First-principles data

* In-Ga-Zn oxide (amorphous, 2:2:1 metal atomic ratio), O atom (bonded to 2 In, 2 Ga and 1 Zn at 1.90 to 2.37 Å), defect-free, melt-quenched sample 3: r2SCAN with semicore states (remark: such values missed their lab check; a learned potential made the glass) quadrupole coupling C_Q of ¹⁷O -2.39 MHz
* CH₃NCH* on Co/Si-terminated CoSi(100): rev-vdW-DF2 shortest bond from adsorbate C to surface Co 1.86 Å, shortest bond from adsorbate N to surface Si 1.84 Å, longest C-H bond length within the adsorbate 1.11 Å, longest C-N bond length within the adsorbate 1.45 Å
* non-crystalline HfO₂ with 6.7 surface OH groups per square nanometer, reaction HfCl4 → HfCl3* + Cl* at a full inhibitor layer of acetic acid (bound by AcOH + OH* → C2H3O2* + H2O; 6.7 per nm²), cell footprint 1.19 nm², gas pressure set to 10 Pa: transition-state theory on ωB97M-V//r2SCAN+rVV10 (remark: not checked against measurements; from a constrained structure, not a true saddle; one patch of a glass that a learned potential made; other bonds change too; with estimated vibrations) Arrhenius activation energy of the reaction from the adsorbed state (250 °C) 3.99 eV, log10 of the rate constant of the reaction from the adsorbed state in s⁻¹ (250 °C) -25.3, log10 of the reaction probability per collision (250 °C) -28.9
* a bilayer of WSSe (Se-W-S from the bottom) on MoSSe (Se-Mo-S from the bottom) in AbA CbC stacking, sites lettered from the bottom, anions in capitals, strained to a common lattice: rev-vdW-DF2 (remark: not checked against measurements) electrostatic potential step (vacuum above minus below) -1316.1 mV, interlayer shear mode of rigid layers 13.1 cm-1, interlayer breathing mode of rigid layers 27.9 cm-1
* gas-phase dissociative ionization e⁻ + MoO(NMe2)2 → Mo(NMe2)2 + O⁺ + 2 e⁻: r2SCAN-D4//ωB97X-D3(BJ) (remark: not checked against measurements) thermochemical threshold energy at 0 K 20.48 eV
* gaseous Hf(NCO)2, name: bis(isocyanato)hafnium: ωB97M-V without VV10//ωB97X-D3(BJ) dipole moment 1.32 D
* amorphous InGaZnO₄ generated with a cooling rate of 3 K/ps, Ga atom (bonded to 4 O at 1.79 to 1.88 Å), defect-free, melt-quenched sample 8: HSE06 on r2SCAN geometries (remark: such values missed their lab check; a learned potential made the glass; the sign means little, as η is near 1) quadrupole coupling C_Q of ⁷¹Ga -24.9 MHz
* initially bare Ru(10-10), after adsorbing 26.2 O per nm², 0.92 nm² cell: r2SCAN+rVV10 (remark: a rebuilt layer, which a real surface needn't reach; from a provisional projection; r2SCAN+rVV10's magnetism here may be an artefact) mean ICOHP of the intact back bonds to Ru before the modification (lifted surface Ru bonded to 5 O of the added atoms) -1.75 eV, mean ICOHP of the intact back bonds to Ru after the modification (lifted surface Ru bonded to 5 O of the added atoms) -0.03 eV
* otherwise chlorine-covered, 2×1-reconstructed (001) surface of silicon, reaction Br* + H* → HBr(g) (recombinative desorption) at the two atoms of one dimer (Si-Br and Si-H), in-plane supercell area of 2.36 nm²: HSE06-D3(BJ)//r2SCAN+rVV10 with a ωB97M-V cluster correction (remark: r2SCAN+rVV10 missed its lab check on barriers; the saddle may be that of another motion) activation barrier 2.58 eV, reverse barrier (from the adsorbed products) 0.12 eV, overall barrier (largest rise from any state to a later one, desorption included) 3.17 eV
* clean (100) surface of TiN, inhibitor layer of (diethylamino)trimethylsilane (bound by SiMe3(NEt2) → SiC7H18N* + ½ H2), A = 1.78 nm² per cell: r2SCAN+rVV10 (remark: this method missed its lab check on layers' densities and losses; this layer may not form) saturation coverage (until sites run out or further molecules gain over 0.5 eV less than the first) 1.7 molecules per nm²
* initially bare InP(110), after adsorbing 12.2 H per nm², removal of one surface atom as InH3(g), 1.47 nm² cell: RPBE//r2SCAN+rVV10 (remark: not checked against measurements; a rebuilt layer, which a real surface needn't reach; an upper bound) removal energy (at the easiest site found, with any ligands taken from the surface) 2.05 eV
* clean alpha-phase Al₂O₃(0001) substrate after HCOOH adsorption, adsorbed as the whole molecule, 0.73 per square nanometre: r2SCAN+rVV10 (remark: at best metastable, as a reacted form is lower in r2SCAN+rVV10) adsorption energy (negative if bound) -1.53 eV
* Sc-doped, O-deficient anatase TiO₂ (2 Sc_Ti + 1 V_O in 16 f.u.), lowest arrangement found, stress-free, space group Pm, the ideal anatase cell's axes a ≤ b, single domain at 0 K and fixed strain: r2SCAN+rVV10 with PBEsol's Born charges and ε∞ (remark: this method missed its lab check) mean static permittivity 44.0, static permittivity along a 53.7, static permittivity along b 55.6, static permittivity along c 22.7
* Al(CH₂CHCH₂)(C₂H₅)₂* on Al/Co-terminated CoAl(110): RPBE//rev-vdW-DF2 (remark: the same calculation in rev-vdW-DF2 missed its lab check on binding energies; a bond is so stretched that an adsorbate may be little more than its pieces) harmonic free energy of adsorption at 10 Pa (200 °C) 0.19 eV, harmonic free energy of adsorption at 10 Pa (300 °C) 0.47 eV, harmonic free energy of adsorption at 10 Pa (400 °C) 0.76 eV
* the reaction CH3C(C)CH* → CH3CC* + CH* on Al-terminated γ-TiAl(110): optB88-vdW//rev-vdW-DF2 (remark: not checked against measurements) reaction energy (each species adsorbed separately) -0.39 eV
* oxygen vacancy near the a-SiO₂/a-InGaZnO₄ interface (model 2), 5.4 Å into the amorphous SiO2 from interface 1, total charge 0, reaction: Si-Si + H2S → Si-SH + H-Si: DFT-r2SCAN (remark: one path at one site in one model; an end point may not be fully relaxed; the path dips below its start; not checked against measurements) energy of the initial state relative to the neutral site alone and H2S in the gas 0.13 eV
* rhodium (111) surface, bare before adsorption, with 5.4 × 10¹⁴ H atoms/cm² adsorbed, removal of one surface atom as Rh(g), surface area of 0.75 nm² per cell: rev-vdW-DF2//r2SCAN+rVV10 (remark: not checked against measurements; an upper bound; its electronic state is in doubt; r2SCAN+rVV10's magnetism here may be an artefact) removal energy (at the easiest site found, with any ligands taken from the surface) 7.38 eV
* gaseous Si(NH3), name: amminesilicon: ωB97M-V without VV10//ωB97X-D3(BJ) dipole moment 5.21 D
* gas-phase oxidative addition MoCp(CO)(NO) + CH3CH2I → Mo(C2H5)CpI(CO)(NO): ωB97M-V//ωB97X-D3(BJ) (ωB97X-V for some structures) (remark: this method missed its lab check on activation energies; backside and radical paths weren't searched) activation enthalpy at 298 K (from separated reactants, singlet path) 12.0 kJ/mol
* C54-TiSi₂(001)/C54-TiSi₂(001) interface containing O at an areal density of 3.4 × 10¹⁴ atoms/cm², layers listed bottom to top, close-packed rows aligned, a < b < c setting: RPBE (remark: the same calculation in r2SCAN missed its lab check; an idealized interface; the parted faces rebuild) work of separation (at the weakest cut) 1.98 J/m²
* an isolated pair of neutral H and Hg atoms, lowest electronic state found, relative to the separate atoms: scalar-relativistic MP2 (remark: not checked against measurements) interaction energy (0.07 Å apart) 8613.2 eV, interaction energy (0.1 Å apart) 4899.5 eV, interaction energy (0.125 Å apart) 3343.7 eV, interaction energy (0.15 Å apart) 2383.3 eV, interaction energy (0.2 Å apart) 1323.6 eV, interaction energy (0.25 Å apart) 812.9 eV
* B ingress at the Si-terminated (101̄2) face of TaSi₂, 1.0 boron atoms nm⁻², surface to subsurface (depth ≤ 2.15 Å), most stable site in each region: r2SCAN+rVV10 + harmonic transition-state theory on rescaled rev-vdW-DF2 geometries and vibrations (remark: not checked against measurements) log10 of the rate constant in s⁻¹ (200 °C) -1.3, log10 of the rate constant in s⁻¹ (300 °C) 1.2, log10 of the rate constant in s⁻¹ (400 °C) 3.0
* gas-phase reaction Pt(CH3)2(cod) → Pt(CH3)2 + cod, cod: 1,5-cyclooctadiene: ωB97M-V//PBE0-D3(BJ) (remark: not checked against measurements) reaction enthalpy at 298 K 233.9 kJ/mol
* free-standing (0001) film of 9 cation layers cut from layered hexagonal (P63/mmc) AlN, bare slab, Miller indices for a 3.3 × 3.3 × 4.1 Å cell: r2SCAN+rVV10 (remark: not checked against measurements) effective coordination number in cation layer 1 (counted from the surface, mean of both faces) 3.9, effective coordination number in cation layer 2 (counted from the surface, mean of both faces) 4.6, effective coordination number in cation layer 3 (counted from the surface, mean of both faces) 4.7, effective coordination number in cation layer 4 (counted from the surface, mean of both faces) 4.7, effective coordination number in cation layer 5 (counted from the surface, mean of both faces) 4.7
* CuCl adsorbed on the Cu(111) surface: detailed balance with unit sticking on RPBE//rev-vdW-DF2 (remark: the same calculation in rev-vdW-DF2 missed its lab check on binding energies) log10 of the desorption rate constant in s⁻¹ (200 °C) -1.5, log10 of the desorption rate constant in s⁻¹ (300 °C) 1.4, log10 of the desorption rate constant in s⁻¹ (400 °C) 3.5
* amorphous In-Ga oxide (In:Ga = 3:1), O atom (bonded to 4 In; 3.86 Å from the defect) at an O vacancy holding one H (charge -1; as H on metal; the missing O was bonded to 1 In and 2 Ga; nearest metals Ga at 1.8 Å, In at 2.0 Å, Ga at 2.7 Å, Ga at 3.0 Å and Ga at 3.5 Å): DFT-r2SCAN (remark: such values missed their lab check; a learned potential made the glass; it may ionize in a larger cell; metals trap two of the electrons, and in HSE06 such forms are almost never as stable as charge +1; the sign means little, as η is near 1) quadrupole coupling C_Q of ¹⁷O 1.18 MHz, field-gradient asymmetry η 0.94
* beta-silicon nitride, pair made of a H interstitial and a P dopant on a Si site (Hᵢ–P_Si), charge -1, spin 1/2, about C1 symmetry, nucleus: N with 2 Si at 1.65 to 1.66 Å, 2.51 Å from the atom with the most spin: DFT-HSE06 (remark: this charge is never the stable one) net p spin on the atom (in its PAW sphere) 0.056 electrons
* 2,4-dimethyl-1,3-pentadiene adsorbed on α-cristobalite SiO2(101) with 4.9 single silanols per nm², adsorbed as the whole molecule, 0.61 per square nanometre: r2SCAN+rVV10 shortest nonbonded distance from adsorbate C to surface H 2.03 Å, largest change in C-C bond length on adsorption 0.011 Å
* Pt2 Y1 [Fd3̄m], relaxed using the r2SCAN functional: DFT-PBEsol ballistic conductance per area (across the (001) plane) 0.429 ×10¹⁵ S/m², ballistic conductance per area (across the (110) plane) 0.445 ×10¹⁵ S/m², ballistic conductance per area (across the (111) plane) 0.454 ×10¹⁵ S/m²
* peroxo defect of charge +2 arising from hole self-trapping in noncrystalline In-Ga oxide (In:Ga molar ratio 1:1), within a few Å of a VBM O site (initial bond lengths: O–Ga 1.88 Å, O–In 2.06 and 2.08 Å), EF = E_CBM, vs. defect-free film: DD-PBE0 (remark: a learned potential made the glass; not checked against measurements, and a related check on crystals missed; one site in one model) formation energy (charge +2) 4.21 eV
* isolated neutral He–In atom pair, vs. Ecm, classical scattering on the repulsive part of V(r), lowest state found: scalar-relativistic r2SCAN (remark: not checked against measurements) momentum-transfer cross section (at 100 eV) 1.74 Å², momentum-transfer cross section (at 300 eV) 0.853 Å², momentum-transfer cross section (at 1000 eV) 0.352 Å², momentum-transfer cross section (at 3000 eV) 0.130 Å²
* o-HfO₂(100)/a-Al₂O₃ heterostructure, O atom (bonded to 3 Al at 1.77 to 1.78 Å; 3.8 Å into the amorphous Al2O3 from the interface) in a stack: DFT-HSE06 (remark: one small model of the interface) intrinsic-atomic-orbital (IAO) charge of O (ground state) -0.90 e